Computed values

When Rb2PtTe2(100) surface in Immm (8.0 Å film) is calculated with BEEF-vdW (remark: doubtful: it includes the strain energy of another functional's geometry), the surface energy per unit area is 0.6 J m-2. We ran r2SCAN on K_Bi in rhombohedral bismuth ferrite in R3c (1 in 8) (remark: doubtful) and found that its substitutional energy is 0.1 eV. We ran LDA on Ga substituting for In (next to 4 As) in In5AlP4As2 in P-4m2 (1 in 20) (remark: doubtful: it includes the strain energy of another functional's geometry) and found that its substitutional energy is -0.2 eV. We ran LDA on Cd_Zn in Ag2ZnF5 in Cc (1 in 4) (remark: doubtful: it includes the strain energy of another functional's geometry) and found that its substitutional energy is 0.6 eV.